DFT results

rev-vdW-DF2 predicts that TaF5* on Si-terminated TaSi2(10-12) has a shortest Ta–Si bond length between adsorbate and surface of 2.80 angstrom, a shortest F–Ta bond length between adsorbate and surface of 2.25 angstrom and a r_max(Ta–F), adsorbate-internal bonds of 2.02 angstrom.